## Tl2MnBr4Cl2 [I4/mmm]
GGA-PBEsol results
remark: doubtful: the cell and its end members may not have kept one structure
enthalpy of mixing ΔH_mix from the Fm-3m end members Tl2MnBr6 and Tl2MnCl6: -0.677 meV atom⁻¹